Computed values

According to HSE06, the neutral Te vacancy (next to 6 Te) in monoclinic SbTe5 [No. 10] (48-atom cell) has a density of states within about 0.4 eV of the Fermi level of 0.381 states/eV per atom.

At the PBEsol level, Ga substituting for Ti in Ti2C [I41/amd] (1 in 16) shows a density of states within about 0.4 eV of the Fermi level of 0.569 states/eV per atom.

At the r2SCAN+SOC level, orthorhombic HfPdSb [No. 62] shows a density of states within about 0.4 eV of the Fermi level of 0.393 states/eV per atom.

At the HSE12s level, a neutral Rh vacancy (6-fold site) in Rh5GaS8 [I-4m2] (28-atom cell) shows a density of states within about 0.4 eV of the Fermi level of 0.192 states/eV per atom.

At the PBEsol level, tetragonal Ag2CuSbSe4 [No. 121] shows a density of states within about 0.4 eV of the Fermi level of 0.414 states/eV per atom.

According to r2SCAN+rVV10, hexagonal TaNb2VN4 [No. 187] (remark: doubtful: the average over energy may be far from the value at the Fermi level itself, and can even change the other way) has a density of states within about 0.4 eV of the Fermi level of 0.137 states/eV per atom.

According to LDA, P on the As site in monoclinic In3AlN3As [No. 6] (1 in 4) (remark: doubtful: the cells may differ in a second way, such as a distortion that only some of them made, so their differences needn't come from the stated change) has a density of states within about 0.4 eV of the Fermi level of 0.066 states/eV per atom.

According to PBEsol, CaAg2ZnF8 [C2/m] has a density of states within about 0.4 eV of the Fermi level of 0.405 states/eV per atom, a shear modulus (Hill average) of 18.44 GPa, a Young's modulus (Hill average) of 51.01 GPa, a Poisson's ratio (Hill average) of 0.384, a longitudinal speed of sound in a polycrystal of 4.613 km/s and a transverse speed of sound in a polycrystal of 2.005 km/s.

At the r²SCAN level, CrAl12 [Im-3] shows a density of states within about 0.4 eV of the Fermi level of 0.370 states/eV per atom.

At the r2SCAN+SOC level, W on the Ti site (14-fold site) in tetragonal Ti2Pt2Cu2InAl [No. 115] (1 in 8) shows a density of states within about 0.4 eV of the Fermi level of 0.351 states/eV per atom.

According to HSE06, orthorhombic WMo3CrC5 [No. 38] has a density of states within about 0.4 eV of the Fermi level of 0.162 states/eV per atom.

At the optB88-vdW level, neutral antisite C on the Ni sublattice in tetragonal ScCo2NiC [No. 123] (30-atom cell) shows a density of states within about 0.4 eV of the Fermi level of 0.633 states/eV per atom.

According to r²SCAN, Sr on the La site (8-fold site) in monoclinic La3Pd2Sn4 [No. 12] (1 in 12) has a density of states within about 0.4 eV of the Fermi level of 0.518 states/eV per atom.

According to PBEsol, PdZrF6 [R-3] has a density of states within about 0.4 eV of the Fermi level of 0.611 states/eV per atom.

According to SG4, Ta on the Ca site (8-fold site) in monoclinic Ca3Ir2Si4 [No. 12] (1 in 9) has a density of states within about 0.4 eV of the Fermi level of 0.432 states/eV per atom.

At the HSE06 level, orthorhombic Hf3Zr2TiAg6 [No. 35] shows a density of states within about 0.4 eV of the Fermi level of 0.437 states/eV per atom and an energy of mixing from HfZrAg2 and HfTiAg2 in the P4mm structure of 7.535 meV/atom.

At the PBEsol level, Ge on the Si site in tetragonal Sr2RuRhSi2 [No. 115] (12.5% Ge) shows a density of states within about 0.4 eV of the Fermi level of 0.529 states/eV per atom.

According to LDA, Ag substituting for Ru in RuSn2 [I4/mcm] (1 in 8) has a density of states within about 0.4 eV of the Fermi level of 0.544 states/eV per atom.

According to HSE06, PdNi2Sn4 [P-1] has a density of states within about 0.4 eV of the Fermi level of 0.304 states/eV per atom.

At the r2SCAN+SOC level, Hf substituting for Ca in Ca2In8Sn [Cmmm] (1 in 6) shows a density of states within about 0.4 eV of the Fermi level of 0.461 states/eV per atom.

At the r2SCAN+SOC level, orthorhombic Ca2Rh4InSb3 [No. 21] shows a density of states within about 0.4 eV of the Fermi level of 0.556 states/eV per atom.

At the HSE06 level, tetragonal YSc4 [No. 139] shows a density of states within about 0.4 eV of the Fermi level of 1.450 states/eV per atom.

At the optB88-vdW level, the neutral Ir vacancy in rhombohedral Ca2Ir3O8 [No. 166] (26-atom cell) shows a density of states within about 0.4 eV of the Fermi level of 0.665 states/eV per atom.

According to r²SCAN, trigonal TaNb2SiC4 [No. 156] has a density of states within about 0.4 eV of the Fermi level of 0.396 states/eV per atom.

At the r2SCAN+SOC level, Cd on the Sn site in hexagonal Ti5Sn3 [No. 193] (1 in 12) shows a density of states within about 0.4 eV of the Fermi level of 0.840 states/eV per atom.

At the PBEsol level, the neutral Zn vacancy (4-fold site) in tetragonal LaZn3Si [No. 107] (25-atom cell) shows a density of states within about 0.4 eV of the Fermi level of 0.345 states/eV per atom.

According to rMS-RPBEl, a neutral interstitial B atom in triclinic Ag7Al [No. 2] (24-atom cell) has a density of states within about 0.4 eV of the Fermi level of 0.257 states/eV per atom.

At the PBEsol level, the neutral Ru vacancy in tetragonal RuIr2Co [No. 119] (32-atom cell) shows a density of states within about 0.4 eV of the Fermi level of 1.214 states/eV per atom, a spin polarisation near the Fermi level of -0.30 %, a net spin moment of the cell of 1.912 μB and a largest spin moment on one atom of 0.639 μB.

At the HSE06 level, neutral antisite Cu on the Al sublattice in cubic AgCuAl6 [No. 225] (32-atom cell) (remark: doubtful) shows a density of states within about 0.4 eV of the Fermi level of 0.313 states/eV per atom.

At the HSE12s level, the neutral Au vacancy in tetragonal Ba2AuSb [No. 123] (32-atom cell) shows a density of states within about 0.4 eV of the Fermi level of 0.290 states/eV per atom.

At the r2SCAN+SOC level, Si on the Sb site in orthorhombic CaPtSb [No. 62] (1 in 8) shows a density of states within about 0.4 eV of the Fermi level of 0.370 states/eV per atom.

According to LDA, Pd2Au2Zn [Fmmm] has a density of states within about 0.4 eV of the Fermi level of 0.292 states/eV per atom.